Simulation summary

We ran DFT (r2SCAN) on the (010) surface of Hf3GaC in Cmcm and found that its γ_surf is 2.16 J/m2.
When the (11-26) surface of Mg2RhCu3 in R-3m is calculated with DFT (r2SCAN), the γ_surf is 1.54 J/m2.
When a monoclinic K3Ca2TaO6(001) slab in C2/m is calculated with DFT (r2SCAN), the γ_surf is 0.79 J/m2.
We ran DFT (r2SCAN) on the (110) surface of Nb4VZnSb2 in I4/mcm and found that its γ_surf is 1.57 J/m2.
We ran vdW-DF3-opt2 on the (041) surface of TaTe5 in Cmcm and found that its γ_surf is 0.21 J/m2.
When a trigonal Fe2Co3Ge(10-14) slab in P-3m1 is calculated with DFT (r2SCAN), the γ_surf is 2.20 J/m2.
We ran r2SCAN+rVV10 on the (010) surface of CdGaON in Pca21 and found that its γ_surf is 1.20 J/m2.
When the (110) surface of PbBiO(AsO4) in C2/m is calculated with DFT (r2SCAN), the γ_surf is 0.33 J/m2.
When a hexagonal LaNi3Cu2(30-31) slab in P6/mmm (non-spin-polarized) is calculated with DFT (r2SCAN), the γ_surf is 1.72 J/m2.
When a cubic MnGa26N27(100) slab in Fm-3m is calculated with DFT (r2SCAN), the γ_surf is 1.07 J/m2.
We ran DFT (r2SCAN) on the (10-10) surface of LaRh6Sb4 in P-6m2 and found that its γ_surf is 1.16 J/m2.
When a cubic FePdSb6(100) slab in Pn-3 (non-spin-polarized) is calculated with DFT (r2SCAN), the γ_surf is 0.82 J/m2.